Computed values

With DFT (r2SCAN), we obtain for a neutral Se antisite on the S site (Se_S) in IrLa4SSe2 [P2/m, No. 10] (32-atom cell, from the pure elements) an energy of formation of 0.40 eV. Calculations on a neutral Sc monovacancy (V_Sc) (10-fold site) in CSb2Sc4 [I4/mmm, No. 139] (35-atom cell, from the pure elements) with r2SCAN+D3(BJ)-ATM yield an energy of formation of 1.50 eV. Calculations on a neutral Ga monovacancy (V_Ga) (6-fold site) in Ca3Cu2Ga9 [C2/m, No. 12] (28-atom cell, from the pure elements) with r2SCAN+D3(BJ) yield an energy of formation of 1.27 eV. With DFT (LDA), we obtain for a neutral P antisite on the Al site (P_Al) (site 2 of 2) in Al3Ga2InP6 [P-4m2, No. 115] (24-atom cell, from the pure elements) (remark: doubtful: it includes the strain energy of another functional's geometry) an energy of formation of 2.92 eV. Calculations on a neutral Al monovacancy (V_Al) (site 1 of 4) in Ag2Al9Ti [P4/mmm, No. 123] (48-atom cell, from the pure elements) with hybrid DFT (HSE06) (remark: doubtful: it includes the strain energy of another functional's geometry) yield an energy of formation of 0.65 eV. With mBEEF, we obtain for a neutral In monovacancy (V_In) in CuIn4Mg [I4/mcm, No. 140] (24-atom cell, from the pure elements) (remark: doubtful: it includes the strain energy of another functional's geometry) an energy of formation of 0.61 eV. Calculations on a neutral Ga vacancy (site 1 of 2) in InGa4Te7 [Pmn21] (24-atom cell, from the pure elements) with DFT (PBEsol) yield an energy of formation of 1.53 eV. With hybrid DFT (HSE06), we obtain for a neutral I self-interstitial (I_i) in AgI2Tl [I4/mcm, No. 140] (32-atom cell, from the pure elements) (remark: doubtful: it includes the strain energy of another functional's geometry) an energy of formation of 1.60 eV. Calculations on a neutral H interstitial in Mg2Cd3S3Te2 [Cm] (30-atom cell, from the pure elements) with DFT (r2SCAN) yield an energy of formation of 1.17 eV. With DFT (PBEsol), we obtain for a neutral Ni-on-Co antisite (site 2 of 2) in Co2NiAl [I-4m2] (32-atom cell, from the pure elements) an energy of formation of -0.22 eV. Calculations on a neutral Nb antisite on the Al site (Nb_Al) in Al2NbO9Sr3 [P-3m1, No. 164] (45-atom cell, from the pure elements) with PET-OMat-S (machine-learned potential) yield an energy of formation of -3.30 eV. Calculations on a neutral O vacancy (site 3 of 4) in La3TiAl2O9 [Cmmm] (30-atom cell, from the pure elements) with DFT (LDA) (remark: doubtful: it includes the strain energy of another functional's geometry) yield an energy of formation of 6.69 eV. Calculations on a neutral O self-interstitial (O_i) in ordered In0.5Al0.5O [R-3m, No. 166] (28-atom cell, from the pure elements) with LAK (remark: doubtful: it includes the strain energy of another functional's geometry) yield an energy of formation of 0.00 eV. With hybrid DFT (HSE06), we obtain for a neutral Sn monovacancy (V_Sn) (site 1 of 2) in ordered Sn0.2Ge0.4Si0.4 [Imm2, No. 44] (30-atom cell, from the pure elements) (remark: doubtful: it includes the strain energy of another functional's geometry) an energy of formation of 3.06 eV. Calculations on a neutral Si monovacancy (V_Si) (site 6 of 6) in CSi3Sn [R3m, No. 160] (40-atom cell, from the pure elements) with vdW-DF2 (remark: doubtful: it includes the strain energy of another functional's geometry) yield an energy of formation of -1.75 eV. Calculations on neutral F in an interstitial position (F_i) in Ca2CrO7P [Cm, No. 8] (33-atom cell, from the pure elements) with hybrid DFT (HSE06) (remark: doubtful: it includes the strain energy of another functional's geometry) yield an energy of formation of -1.17 eV. With DFT (r2SCAN), we obtain for neutral Cu in an interstitial position (Cu_i) in F5PdPt [C2/c, No. 15] (28-atom cell, from the pure elements) (remark: doubtful) an energy of formation of -1.21 eV. Calculations on a neutral Se vacancy (site 2 of 4) in Se [P212121] (32-atom cell, from the pure elements) with PET-MAD-S 1.6+D3(BJ) (machine-learned potential) yield an energy of formation of 0.13 eV. With DFT (r2SCAN), we obtain for a neutral B interstitial in AlB2-type HfB2 [P6/mmm] (24-atom cell, Hf-rich) an energy of formation of 8.67 eV. Calculations on a neutral Ti monovacancy (V_Ti) (5-fold site) in As3Ti5 [P63/mcm, No. 193] (32-atom cell, Ti-rich) with PET-OMat-S (machine-learned potential) yield an energy of formation of 1.48 eV. With r2SCAN+D3(BJ), we obtain for a neutral Ti monovacancy (V_Ti) in Ge2TiZr2 [P4/mbm, No. 127] (30-atom cell, from the pure elements) an energy of formation of 2.70 eV. With hybrid DFT (HSE06), we obtain for a neutral Al antisite on the Ti site (Al_Ti) in Al6ScTi [P4/mmm, No. 123] (64-atom cell, from the pure elements) (remark: doubtful: it includes the strain energy of another functional's geometry) an energy of formation of 2.05 eV. Calculations on a neutral Sc antisite on the Y site (Sc_Y) (6-fold site) in O6ScY3 [Cmc21, No. 36] (40-atom cell, from the pure elements) with r2SCAN+rVV10 yield an energy of formation of 0.33 eV. Calculations on a neutral In monovacancy (V_In) in ordered In0.4Al0.6Sb [I-4m2, No. 119] (30-atom cell, from the pure elements) with vdW-DF-C09 (remark: doubtful: it includes the strain energy of another functional's geometry) yield an energy of formation of 2.34 eV. Calculations on a neutral In monovacancy (V_In) (11-fold site) in Co2In3 [P-3m1, No. 164] (30-atom cell, In-rich) with MACE-MPA-0 (machine-learned potential) yield an energy of formation of 1.83 eV. Calculations on a neutral Sb self-interstitial (Sb_i) in La3SSb2 [P-3m1, No. 164] (24-atom cell, from the pure elements) with DFT (r2SCAN) yield an energy of formation of 2.05 eV. With DFT (r2SCAN), we obtain for a neutral Bi antisite on the Mg site (Bi_Mg) (site 3 of 5) in BiInMg14 [P4/mmm, No. 123] (32-atom cell, from the pure elements) an energy of formation of 0.35 eV. With DFT (LDA), we obtain for a neutral Rb antisite on the Au site (Rb_Au) in AuMgRbTe2 [C2/m, No. 12] (30-atom cell, from the pure elements) (remark: doubtful: it includes the strain energy of another functional's geometry) an energy of formation of -2.34 eV. With OFR2, we obtain for a neutral Au monovacancy (V_Au) (12-fold site) in Au10CaCu2 [P-1, No. 2] (26-atom cell, from the pure elements) (remark: doubtful: it includes the strain energy of another functional's geometry) an energy of formation of 0.98 eV. With DFT (r2SCAN), we obtain for a neutral Ta antisite on the Nb site (Ta_Nb) in NbTa2Ti5 [Fmm2, No. 42] (32-atom cell, from the pure elements) an energy of formation of 0.02 eV. Calculations on neutral C in an interstitial position (C_i) in AgCl3Cs [I4/mmm, No. 139] (40-atom cell, from the pure elements) with AM05 (remark: doubtful: it includes the strain energy of another functional's geometry) yield an energy of formation of 2.71 eV. With DFT (r2SCAN), we obtain for a neutral Al self-interstitial (Al_i) in AlNi6Te2 [Cm, No. 8] (36-atom cell, from the pure elements) (remark: doubtful: a label or description may not fit the structure that was computed) an energy of formation of 0.36 eV.